Computed values

compound & space group & theory & remark & result \\
\hline
tetragonal Mg-Zr compound Mg5Zr & P4/mmm & r2SCAN & metallic, and in good metals electrons carry most of the heat & ratio of bulk to shear moduli (K/G) 1.63; P-wave velocity VP 5.75 km/s; S-wave velocity VS 3.34 km/s; average elastic wave velocity vm 3.71 km/s; ΘD 392 K; glass limit of κ_lat 0.87 W/m·K \\
monoclinic Ni3Te2 (nickel telluride) & P21/m & HSE06 & - & calculated electronic band gap 0.00 eV \\
tetragonal Hf-Fe-Rh compound Hf2FeRh & P4/mmm & r2SCAN & - & mean Bader effective charge QB of Hf 1.43 e; mean Bader effective charge QB of Fe -1.05 e; mean Bader effective charge QB of Rh -1.82 e \\
Sc4Pt5Zn & P4/mmm & r2SCAN & - & Fermi-level density of states 0.47 per eV per atom \\
rhombohedral TlCeS2 (thallium cerium sulfide) & R-3m & r²SCAN+rVV10 & - & ⟨V_Bader⟩(Tl) 31.0 Å^3; ⟨V_Bader⟩(Ce) 20.5 Å^3; ⟨V_Bader⟩(S) 30.5 Å^3 \\
tetragonal SrCaSi (strontium calcium silicide) & P4/nmm & r2SCAN & - & in-plane electron effective mass m*ab 0.68 m₀; electron effective mass along c 0.26 m₀ \\
CoNiSi & Pnma & r2SCAN & - & total magnetic moment per atom 0.19 μ_B/atom \\
rhombohedral Sc-Fe compound ScFe3 & R-3m & r2SCAN & - & slope of ln(magnetic moment) vs. ln(volume) 0.83; bulk modulus 122 GPa \\
SrGa2Se4 & Cccm & r²SCAN+rVV10 & - & splitting of the top two valence bands 0.00 eV \\
hexagonal Zr-Ir-Au-Al compound Zr3IrAu2Al3 & P-62m & r2SCAN & - & ⟨V_Bader⟩(Zr) 14.3 Å^3; ⟨V_Bader⟩(Ir) 34.6 Å^3; ⟨V_Bader⟩(Au) 30.6 Å^3; ⟨V_Bader⟩(Al) 8.2 Å^3 \\
TbCuPb & P63mc & r2SCAN & metallic, and in good metals electrons carry most of the heat & ratio of bulk to shear moduli (K/G) 1.52; P-wave velocity VP 3.71 km/s; S-wave velocity VS 2.20 km/s; average elastic wave velocity vm 2.44 km/s; ΘD 257 K; glass limit of κ_lat 0.57 W/m·K \\
Ti3Co4In & P4/mmm & r2SCAN & - & bulk resistivity times mean free path along the axis where the product is largest 27.5 ×10⁻¹⁶ Ω m²; degree of spin polarization of the current 99 % \\
CaSc5Bi6 & C2/m & r²SCAN+rVV10 & - & bare conduction-electron plasma energy Ep 2.85 eV; lowest plasmon excitation energy 14.82 eV; interband transition threshold 0.42 eV; solar absorptance of an opaque sample 55 %; visible light transmission (VLT) through a 10 nm film 28 %; spectral extent of optical hyperbolicity 0.00 eV \\
MgAgZn & Imma & r2SCAN & - & reflectance dip wavelength 450 nm; minimum reflectance of the dip 67 % \\
hexagonal Na6CaO4 (sodium calcium oxide) & P63mc & r2SCAN & - & dNN(Ca–O) 2.15 Å; dNN(Na–O) 2.24 Å \\
orthorhombic Rb2LiCrO4 (rubidium lithium chromium oxide) & Fddd & r²SCAN+U & - & dNN(Cr–O) 1.70 Å; dNN(Li–O) 1.89 Å; dNN(Rb–O) 3.06 Å \\